Calculated properties

At the DFT-HSE06 level, Al8As3Sb5 [#160] (at a pressure of 2 GPa) shows a calculated Eg (direct) of 1.230 eV.
At the DFT-HSE06 level, Ag3P11 [#8] (ε_biax = +1% in the (100) plane) shows a calculated Eg (direct) of 1.913 eV and a median of the optical transition energies of 4.807 eV.
According to DD-r2SCANH, BaMg2Si2O7 [#15] (under uniaxial strain of +2% in the [100] direction) has a calculated Eg (direct) of 8.637 eV.
According to rSCAN, Bi3SbSe2Te4 [#6] has a calculated Eg (direct) of 0.420 eV.
At the DFT (LDA) level, an atomically thin sheet of WMoO6 (both in-plane lattice constants changed by +1.6%) shows a calculated Eg (direct) of 2.487 eV.
According to DFT-HSE06, Cs2GaH4F [P4/mmm] has a calculated Eg (direct) of 2.458 eV and a median of the optical transition energies of 9.605 eV.
According to DFT (LDA), C2H6Zn [P21/c] (at 4 GPa) has a calculated Eg (direct) of 4.308 eV.
According to DFT-PBEsol, Ba2Ga2O5 [#46] (with the lattice vectors of Ba2In2O5) has a calculated Eg (direct) of 0.551 eV.
According to DFT-HSE06, stannite Ag2ZnSiSe4 [I-42m] has a calculated Eg (direct) of 1.506 eV.
According to HSEsol, BiSb5Te9 [#156] (with the lattice vectors of InSb5Te9) has a calculated Eg (direct) of 0.376 eV.
At the DFT-HSE06 level, CrRuP [Pnma] shows a calculated Eg (direct) of 0.491 eV and a largest local magnetic moment (spin contribution) of 3.320 μ_B.
In experiments on unstrained BaS (phase not stated), the smallest direct gap is 3.94 eV (2 K, at X). According to OFR2, BaS (barium sulfide) [#194] ([0001]–[11-20] shear strain: +2.25%) has a calculated Eg (direct) of 2.253 eV.